First-principles data

Mn_Al at the (101)[010] symmetric tilt grain boundary in θ-CuAl2, A = 0.92 nm² per solute | PBEsol (remark: not checked against measurements; a lower structure of the clean boundary exists) | energy of the solute at its most stable segregation site minus that on a substitutional site in bulk CuAl2: -0.06 eV